Simulation summary

| crystal | theory | remark | standard deviation over sites at the top of the valence band of the transition level (+2/0) [eV] | standard deviation over sites at the top of the valence band of the transition level above valence band (+2/0) [eV] |
|---|---|---|---|---|
| self-trapped holes (a peroxide at charge +2) in amorphous Ga-Zn oxide (Ga:Zn = 1:1) | DFT-HSE06 | a learned potential made the glass; not checked against measurements, and a related check on crystals missed | 0.24 | 0.21 |